Simulation summary

r²SCAN gives LiNbO2S (Cc) a calculated bandgap energy of 0.93 eV.
GGA-PBEsol predicts that TiSiO4 (I41md) has a calculated bandgap energy of 1.53 eV.
Experimentally, unstrained Ba3Si6N2O12 (P-3) has an optical gap of 5.25 eV (powder, Tauc plot with exponent 1/2, diffuse reflectance). GGA-PBEsol predicts that Ba3Si6N2O12 (P-3) (-1% [1-100] uniaxial strain) has a calculated bandgap energy of 4.66 eV.
HSEsol predicts that In3Ga2AlP6 (Cm) has a calculated bandgap energy of 1.54 eV.